Computed values

According to r2SCAN, Li₇O₆Sb (space group R3) (remark: signs depend on the cell's orientation) has a second harmonic generation (SHG) coefficient d33 of 0.60 pm/V, a second harmonic generation (SHG) coefficient d22 of -0.36 pm/V, a second harmonic generation (SHG) coefficient d31 of 0.14 pm/V and a second harmonic generation (SHG) coefficient d11 of 0.12 pm/V. According to r2SCAN+rVV10, BrCl₃CuGa (space group P1) has an average frequency weighted by the Cu partial VDOS of 96 1/cm, an average frequency weighted by the Ga partial VDOS of 191 1/cm, an average frequency weighted by the Br partial VDOS of 117 1/cm and an average frequency weighted by the Cl partial VDOS of 186 1/cm.